r²SCAN+D3(BJ) predicts that Sr2MgBr6 (C2/m) has a conduction-band effective mass of 0.38 mₑ.
r²SCAN+rVV10 predicts that C14H24Si2 (C2/m) (at p = 1 GPa) (remark: doubtful) has a conduction-band effective mass of 2.01 mₑ.
GLLB-SC gives Sr4SeTe3 (Cmmm) (uniaxial strain ε = -1.2% along [100]) (remark: doubtful) a conduction-band effective mass of 0.38 mₑ.
GGA-PBEsol gives Na2PtC6N6 (P-31m) (remark: doubtful: the result may have an error that comes from the set-up or the analysis) a conduction-band effective mass of 3.01 mₑ.
GGA-PBEsol gives Ca4Zr3O10 (I4/mmm) a conduction-band effective mass of 0.52 mₑ.
r²SCAN predicts that K2Ti4O9 (C2/m) (at 4 GPa) has a conduction-band effective mass of 2.51 mₑ.
rev-vdW-DF2 predicts that CdPbF6 (R-3) has a conduction-band effective mass of 0.35 mₑ.
LDA gives Sn3GeO8 (Pmmm) (biaxial ε∥ = -1%, (010) plane) a conduction-band effective mass of 0.17 mₑ.
GGA-PBEsol predicts that HfZrPt2AlBi (I-4) has a conduction-band effective mass of 0.67 mₑ.
optB88-vdW predicts that C10H15N3S8 (P1) has a conduction-band effective mass of 3.20 mₑ.
r²SCAN predicts that Cs2NaRhF6 (Fm-3m) has a conduction-band effective mass of 2.08 mₑ.
rev-vdW-DF2 predicts that Ge4OF6 (R3) has a conduction-band effective mass of 2.04 mₑ.
BEEF-vdW predicts that ZnLuAlTe4 (I-4) has a conduction-band effective mass of 0.46 mₑ.
r²SCAN gives monoclinic CaGe2O5 (under +3.6% shear between [100] and [010]) a conduction-band effective mass of 0.35 mₑ.
GGA-PBEsol predicts that Li2MnSiSe4 (I-42m) (biaxial ε∥ = +0.75%, (001) plane) has a conduction-band effective mass of 1.40 mₑ.
LDA predicts that CsBiTe2 (R3m) has a conduction-band effective mass of 0.14 mₑ.
AM05 gives Na2SiMoN4 (I-4) (+3% biaxial strain in the (001) plane) a conduction-band effective mass of 1.08 mₑ.
r²SCAN predicts that CaGaAsO (P6_3mc) (under +2.25% shear between [0001] and [1-100]) (remark: doubtful) has a conduction-band effective mass of 0.29 mₑ.
TASK predicts that KAgC2N2 (R-3m) has a conduction-band effective mass of 1.11 mₑ.
TM gives Li2SnTe3 (Imm2) a conduction-band effective mass of 0.27 mₑ.
r²SCAN predicts that magnesium acetylide (P4_2/mnm) (biaxial ε∥ = +1.5%, (110) plane) has a conduction-band effective mass of 0.44 mₑ.
LDA predicts that K2MgBr2Cl2 (I4/mmm) has a conduction-band effective mass of 0.35 mₑ.
BLYP gives AgBSi4N4 (P-43m) a conduction-band effective mass of 0.49 mₑ.
HSEsol predicts that Al4As3Sb (R3m) has a conduction-band effective mass of 0.31 mₑ.
r²SCAN predicts that Be4Mg2SeTe5 (Cm) (remark: doubtful) has a conduction-band effective mass of 0.38 mₑ.
GGA-PBEsol predicts that BaBi2O6 (C2/c) (remark: doubtful: it relaxed to a cell whose proportions differ from the given one's by over 8%) has a conduction-band effective mass of 0.43 mₑ.
HLE16 predicts that Ti3Si4C7 (R3m) has a conduction-band effective mass of 0.98 mₑ.
r²SCAN gives Y2Sc3GaN6 (Pm) a conduction-band effective mass of 0.27 mₑ.
GLLB-SC gives MgCdZnSe3 (P6_3mc) (at p = 1.5 GPa) a conduction-band effective mass of 0.14 mₑ.
GGA-PBEsol predicts that monoclinic AlNbO4 (C2/m) (remark: doubtful) has a conduction-band effective mass of 1.29 mₑ.
optB86b-vdW gives sodium hydrogen selenide (P2_1/m) a conduction-band effective mass of 0.27 mₑ.
r²SCAN gives CsCl-type barium oxide a conduction-band effective mass of 0.47 mₑ. As measured, BaO (phase not stated) has an electron mass of 0.59 m_e (600 K, Hall mobility).